Simulation summary

rev-vdW-DF2 with HSE06 band edges run on m-hafnium(IV) oxide, Pd incorporated on the Hf sublattice, with the pure elements as reservoirs (remark: not checked against measurements) finished: formation energy with the Fermi level at midgap = 10.11 eV, equilibrium charge state for a mid-gap Fermi level = -2 e
HSE06 run on beta-gallium sesquioxide (C2/m, No. 12), Ge incorporated on the Ga sublattice, on the 4i site with 4 O neighbours at a mean 1.85 Å, with the pure elements as reservoirs (remark: not checked against measurements) finished: formation energy with the Fermi level at midgap = -0.01 eV, equilibrium charge state for a mid-gap Fermi level = 1 e, formation energy at the VBM for charge state +1 = -2.12 eV
rev-vdW-DF2 with HSE06 band edges run on alpha-GeTe (R3m), K on Ge's site, with the pure elements as reservoirs (remark: not checked against measurements) finished: formation energy with the Fermi level at midgap = -1.25 eV, equilibrium charge state for a mid-gap Fermi level = -1 e
r²SCAN with HSE06 band edges run on 4H-carborundum (P63mc, No. 186), Er incorporated on the C sublattice, on the 2a site with 4 Si neighbours at a mean 1.89 Å, with the pure elements as reservoirs (remark: not converged with the cell's size; the guest's 4f shell is frozen; not checked against measurements) finished: formation energy with the Fermi level at midgap = 9.12 eV, equilibrium charge state for a mid-gap Fermi level = 2 e
HSE06 run on zinc-blende AlAs (F-43m), Br on As's site, with the pure elements as reservoirs (remark: not checked against measurements) finished: formation energy with the Fermi level at midgap = 1.34 eV, equilibrium charge state for a mid-gap Fermi level = 2 e, formation energy at the VBM for charge state +2 = -0.75 eV, formation energy at the VBM for charge state +1 = 0.89 eV, formation energy at the VBM for charge state 0 = 2.70 eV
rev-vdW-DF2 with HSE06 band edges run on monoclinic As2Se3 (P21/c), interstitial C, with the pure elements as reservoirs (remark: a lower state may be missing; not checked against measurements) finished: formation energy with the Fermi level at midgap = 2.85 eV, equilibrium charge state for a mid-gap Fermi level = 0.00 e
r²SCAN with HSE06 band edges run on C-type yttrium sesquioxide, Cd incorporated on the Y sublattice, on the 8a site with 6 O neighbours at a mean 2.28 Å, with the pure elements as reservoirs (remark: not checked against measurements) finished: formation energy with the Fermi level at midgap = 6.80 eV, equilibrium charge state for a mid-gap Fermi level = -1 e
HSE06 run on zinc-blende AlP (F-43m), H on P's site, with the pure elements as reservoirs (remark: not checked against measurements) finished: formation energy with the Fermi level at midgap = 3.93 eV, equilibrium charge state for a mid-gap Fermi level = 2 e, formation energy at the VBM for charge state +2 = 1.65 eV, formation energy at the VBM for charge state 0 = 4.04 eV, formation energy at the VBM for charge state -1 = 6.25 eV
rev-vdW-DF2 with HSE06 band edges run on C (Fd-3m), interstitial Cu, with the pure elements as reservoirs (remark: a lower state may be missing; not checked against measurements) finished: formation energy with the Fermi level at midgap = 17.00 eV, equilibrium charge state for a mid-gap Fermi level = 1 e
rev-vdW-DF2 with HSE06 band edges run on cubic BAs (F-43m), Se on As's site, with the pure elements as reservoirs (remark: not checked against measurements) finished: formation energy with the Fermi level at midgap = 1.35 eV, equilibrium charge state for a mid-gap Fermi level = 1 e
r²SCAN with HSE06 band edges run on tetragonal perovskite barium metatitanate, B incorporated on the Ti sublattice, with the pure elements as reservoirs (remark: the perfect host is probably unstable at 0 K; not checked against measurements) finished: formation energy with the Fermi level at midgap = 4.63 eV, equilibrium charge state for a mid-gap Fermi level = -1 e
rev-vdW-DF2 with HSE06 band edges run on cuprite (red copper oxide), Ru at an interstitial site, with the pure elements as reservoirs (remark: a lower state may be missing; the guest may have taken a host atom's site; not checked against measurements) finished: formation energy with the Fermi level at midgap = 3.98 eV, equilibrium charge state for a mid-gap Fermi level = 0.00 e